According to PBE0-D3(BJ) on r2SCAN+rVV10 geometries, the reaction Si-C + HCl → Si-Cl + H-C of one molecule with one Si-C bond in amorphous silicon oxycarbide with 9% C and no H (modelled as Si42C10O64) (lowest found in a search over such bonds) (remark: barely checked against measurements; the glass is a bond-switching model; probably about 0.2 eV too low, to judge by coupled cluster on molecules) has a ΔE‡ (relative to the separated gas molecule and glass) of 1.20 eV.
At the rev-vdW-DF2 on r2SCAN+rVV10 geometries level, the reaction Ge-Ge + CH3OH → Ge-OCH3 + H-Ge of one molecule with one Ge-Ge bond in amorphous phase of GeSe (selected typical bond: 2.47 Å, target Ge coordination: 2 Se and 2 Ge, leaving Ge coordination: 2 Se and 2 Ge, angles to the bond at the leaving atom: 91°, 102°, 151°) (remark: barely checked against measurements; a learned potential made the glass; probably about 0.2 eV too low, to judge by coupled cluster on molecules) shows a ΔE‡ (relative to the separated gas molecule and glass) of 2.02 eV and a reaction barrier measured from the molecule's most stable state beside the bond of 2.73 eV.
At the RPBE//r2SCAN+rVV10 level, the etch step (*Ge)(*Si)(*SiCl)GeCl + Cl(g) → (*Ge)(*SiCl)GeCl2 + *Si• (Cl• breaking the Ge-Si back bond, from the Ge side) on Si0.5Ge0.5(100)-(2×1), with one Cl on each dimer atom (at a site where one Ge atom starts bonded to Cl at 2.16, Si at 2.41, Si at 2.47, Ge at 2.44 Å, 1.22 nm² cell) (remark: r2SCAN+rVV10 missed its lab check on barriers; its electronic state is in doubt; one random arrangement of the alloy; other bonds change too; semilocal DFT tends to lower or remove radicals' barriers; the saddle may be that of another motion; without the halogen atom's spin-orbit coupling) shows a transition-state energy relative to the separated reactants of 0.19 eV.
According to rev-vdW-DF2 on r2SCAN+rVV10 geometries, the reaction Sn-O + H2O → Sn-OH + H-O of one molecule with one Sn-O bond in amorphous phase of ZnSnO3 (at one 2.29 Å Sn–O bond chosen for a low-energy product, with the attacked Sn bonded to 6 O and the leaving O bonded to 2 Zn and 2 Sn at 97°, 102° and 133° to the bond) (remark: barely checked against measurements; a learned potential made the glass; other bonds change too; probably about 0.2 eV too low, to judge by coupled cluster on molecules; the search is unsure in glasses with a metal; the attacked bond doesn't fully break) has a ΔE‡ (relative to the separated gas molecule and glass) of 1.06 eV and a reaction barrier measured from the molecule's most stable state beside the bond of 1.49 eV.